Calculations on Sr3LuInO6 (strontium lutetium indium oxide) [R-3c, #167] with DFT-r2SCAN yield a magnetic moment of 0.00 μB/atom. Calculations on RbAl4Sb3Te2 [P-4m2, #115] with r2SCAN+rVV10 yield a bulk modulus of 40 GPa. With DFT-HSE06, we obtain for Na2Li2ZnTeO6 [Fddd, #70] a calculated least direct gap of 3.89 eV, a density of 4.60 g/cm³ and an energy above competing phases of 35 meV/atom. Calculations on Ca2LaRuO6 (calcium lanthanum ruthenium oxide) [Pc, #7] with DFT-r2SCAN yield a formation energy of -2.72 eV/atom.